Computed values

RPBE run on magnesium at the coincidence-lattice interface of rhodium (111) with the (0001) face of β-phase Si3N4, one solute atom per 1.56 nm², matched at 25:3 surface cells, rotated by 30°, Si3N4 strained by 2% and 2% (remark: not checked against measurements; an idealized interface, with no sites tried inside the Si3N4) finished: energy change on moving the solute from a substitutional site in bulk Rh to the most stable segregation site = -0.68 eV
r2SCAN+rVV10 run on Al at the coincidence interface of Rh(111) with two sheets of graphene, substituting on the most compressed Rh site, one solute atom per 0.81 nm², matched at 13:16 surface cells, rotated by 13.9°, graphene strained by -1.6% and -1.6% (remark: not checked against measurements; an idealized interface, with no sites tried inside the graphene) finished: solute segregation energy, referenced to a substitutional site in bulk Rh (negative values favour segregation) = -0.32 eV